Simulation summary

| formula | space group | functional | result |
|---|---|---|---|
| Cu2VGe | P4/mmm | r2SCAN meta-GGA | nearest neighbours (Cu–Cu) 2.56 Å; nearest neighbours (V–Ge) 2.56 Å |
| Tl2BaSnSe4 | I-42m | r²SCAN+rVV10 | nearest neighbours (Sn–Se) 2.56 Å; nearest neighbours (Tl–Se) 3.21 Å; nearest neighbours (Ba–Se) 3.23 Å |
| CeAmIn6 | P4/mmm | r2SCAN meta-GGA | nearest neighbours (Am–In) 3.29 Å; nearest neighbours (In–In) 3.29 Å; nearest neighbours (Ce–In) 3.31 Å |
| Mg2CoRh9 | P4/mmm | r2SCAN meta-GGA | nearest neighbours (Co–Rh) 2.64 Å; nearest neighbours (Rh–Rh) 2.64 Å; nearest neighbours (Mg–Rh) 2.68 Å |